amorphous Al<sub>2</sub>O<sub>3</sub> with 7.2 F/nm², reaction Al(acac)* + F* + Sn(acac)2(g) → Al(acac)2* + SnF(acac)(g) at a top Al atom (originally bonded to 2 O and 2 F), 1.11 nm² surface cell; ωB97M-V//r2SCAN+rVV10 (remark: not checked against measurements; crowded by its periodic images; one patch of a glass that a learned potential made; the surface is metastable, as it has a lower form); reaction energy of the ligand's uptake: -0.34 eV
(110)-oriented rutile TiO<sub>2</sub> with a bare surface, reaction Ti* + CH3OH(g) → Ti(OCH3)* + H* (on O) at a top Ti atom (originally bonded to 5 O), 1.15 nm² surface cell; HSE06-D3(BJ)//r2SCAN+rVV10 (remark: not checked against measurements; sensitive to the slab's thickness); reaction energy of the ligand's uptake: -1.50 eV
α-AlF<sub>3</sub> (01-12) surface with one additional AlF<sub>3</sub> unit on it, reaction Al* + CO(g) → Al(CO)* at the added Al atom (originally bonded to 5 F), 1.92 nm² surface cell; ωB97M-V//r2SCAN+rVV10 (remark: not checked against measurements; a state may be metastable); reaction energy of the ligand's uptake: 0.13 eV
HfF<sub>4</sub> surface with (100) orientation, reaction Hf* + F* + SiBr4(g) → HfBr* + SiFBr3(g) at a top Hf atom (originally bonded to 6 F), 1.52 nm² surface cell; ωB97M-V//r2SCAN+rVV10 (remark: not checked against measurements); reaction energy of the ligand's uptake: -0.30 eV